First-principles data

compound	space group	case	functional	remark	decrease in the lattice contribution to the thermal conductivity at room temperature [%]	300 K thermal resistivity rise due to defects [m K/kW]
monoclinic gallium sesquioxide	-	Pb(Ga) defect, 1×10²⁰ defects per cm³ on octahedral gallium sites, each of charge +1, ignoring scattering by free electrons and holes, mean over crystal directions	HSE06 (partly with r2SCAN force constants) + T-matrix and Boltzmann transport	the same calculation in r2SCAN missed its lab check on dopants that give free carriers; the defect's scattering is probably a little low; probably a little high, from the phonon mesh	22	17
MgO	Fm-3m	Ti on Mg's site, charge +1, 1 unpaired electron, no free-carrier scattering, 1e20 defects/cm³	PBEsol (partly with r2SCAN force constants) + T-matrix and Boltzmann transport	the same calculation in r2SCAN missed its lab check on dopants that give free carriers; the defect's scattering is probably a little low; leaves out scattering by the defect's spin or reorientation; sensitive to a small gap between the defect's levels	12	2.5
α-Al2O3	R-3c	interstitial F, charge +1, no free-carrier scattering, 1e20 defects/cm³, averaged over directions	PBEsol (partly with r2SCAN force constants) + T-matrix and Boltzmann transport	the same calculation in r2SCAN missed its lab check on dopants that give free carriers; the defect's scattering is probably a little low; may not be converged in the phonon mesh	24	8.5
cubic diindium trioxide	-	As(O) defect, 1×10²⁰ cm⁻³ defects in the +3 charge state, As displaced on relaxation into an interstitial–vacancy-like pair, without phonon–carrier scattering	r2SCAN + T-matrix and Boltzmann transport	this method missed its lab check on dopants that give free carriers; the defect's scattering is probably a little low	44	58
cubic gallium monoarsenide	-	B(i) defect, q = -1, defect density 1×10²⁰ cm⁻³, without phonon-carrier scattering	PBEsol (partly with r2SCAN force constants) + T-matrix and Boltzmann transport	the same calculation in r2SCAN missed its lab check on dopants that give free carriers; the defect's scattering is probably a little low; from a small supercell, whose images affect the defect strongly	63	48
germanium-I	-	Sr(Ge) defect, 1×10²⁰ cm⁻³ defects in the -2 charge state, Sr displaced on relaxation into an interstitial–vacancy-like pair, without phonon–carrier scattering	HSE06 (partly with r2SCAN force constants) + T-matrix and Boltzmann transport	the same calculation in r2SCAN missed its lab check on dopants that give free carriers; from a small supercell, whose images affect the defect strongly; rough, as an atom is too loosely held to be harmonic	70	35
alpha-gallium mononitride	-	Re(Ga) defect, defect conc. 1E20/cm3, q = +2, 2 unpaired e⁻, directional avg., excl. free-carrier scattering	HSE06 (partly with r2SCAN force constants) + T-matrix and Boltzmann transport	the same calculation in r2SCAN missed its lab check on dopants that give free carriers; the defect's scattering is probably a little low; leaves out scattering by the defect's spin or reorientation; from a small supercell, whose images affect the defect strongly	62	6.8